Compound & Space group & Method & Result \\
\hline
La4SnSbSe2 & P2/m & r2SCAN+rVV10 & La–Se nearest-neighbor distance 3.13 angstrom; La–Sn nearest-neighbor distance 3.18 angstrom; La–Sb nearest-neighbor distance 3.20 angstrom \\
K2 Np1 Se4 Sn1 & P2/m & r2SCAN+rVV10 & Np–Se nearest-neighbor distance 2.80 angstrom; Sn–Se nearest-neighbor distance 2.98 angstrom; K–Se nearest-neighbor distance 3.23 angstrom \\
NiFeTa4O12 & Cmmm & r2SCAN+U & Ta–O nearest-neighbor distance 1.97 angstrom; Fe–O nearest-neighbor distance 2.08 angstrom; Ni–O nearest-neighbor distance 2.09 angstrom \\
Al2 La1 O7 Sr2 & I4/mmm & r2SCAN & Al–O nearest-neighbor distance 1.89 angstrom; Sr–O nearest-neighbor distance 2.50 angstrom; La–O nearest-neighbor distance 2.64 angstrom \\
Cl2 I1 Mn1 Rb1 & P21/m & r2SCAN+U+rVV10 & Mn–Cl nearest-neighbor distance 2.32 angstrom; Mn–I nearest-neighbor distance 2.72 angstrom; Rb–Cl nearest-neighbor distance 3.21 angstrom \\
KLiCdO2 & C2/m & r2SCAN & Li–O nearest-neighbor distance 1.97 angstrom; Cd–O nearest-neighbor distance 2.16 angstrom; K–O nearest-neighbor distance 2.84 angstrom \\
Ag1 Li1 Se3 Th1 & Cmcm & r2SCAN+rVV10 & Ag–Se nearest-neighbor distance 2.58 angstrom; Li–Se nearest-neighbor distance 2.80 angstrom; Th–Se nearest-neighbor distance 2.91 angstrom \\
Pt2 Sr5 Zn5 & C2/m & r2SCAN & Pt–Zn nearest-neighbor distance 2.54 angstrom; shortest Zn–Zn bond length 2.86 angstrom; Sr–Pt nearest-neighbor distance 3.16 angstrom; Sr–Zn nearest-neighbor distance 3.19 angstrom \\